DFT results

Compound & System & Functional & Remark & Result \\
\hline
near-interface O vacancy in Al2O3/GaN(0001) & 4.7 Å into the amorphous Al2O3 from interface 2, the N face, (000-1), of GaN against Al2O3, at a site bonded to 3 Al, Fermi level at the VBM of GaN, against O2 molecules & hybrid DFT (HSE06) & one site in one model; not checked against measurements & ΔHf (q = +1) 3.15 eV; ΔHf (q = 0) 6.07 eV \\
Cl on O's site in amorphous In-Ga oxide (In:Ga = 1:1) & at an O site originally bonded to Ga at 2.02 Å, In at 2.09 Å, In at 2.17 Å, In at 2.33 Å, Fermi level at the conduction band minimum, against ½Cl2 and ½O2 & DD-PBE0 & a learned potential made the glass; not checked against measurements; one site in one model; the ion has left its site, so it's more like an interstitial near a neutral vacancy & charged-state formation energy (q = -1) 2.30 eV \\
CHNC adsorbed on Sc/Si-terminated ScSi(010) (axes c < a < b) & - & r2SCAN+rVV10//rev-vdW-DF2 & the same calculation in rev-vdW-DF2 missed its lab check; the program warned about an electronic state & ΔE_form with CH4, NH3 and H2 gases as the energy reference 4.10 eV \\
fluorine-on-oxygen substitutional defect in InGaZnO4 (amorphous) & at an O site originally bonded to Ga at 1.86 Å, In at 2.17 Å, Zn at 2.18 Å, Zn at 2.19 Å, Fermi level at the conduction band minimum, against ½F2 and ½O2 & HISS & a learned potential made the glass; not checked against measurements; one site in one model & charged-state formation energy (q = +1) -0.55 eV; charged-state formation energy (q = -1) 0.10 eV \\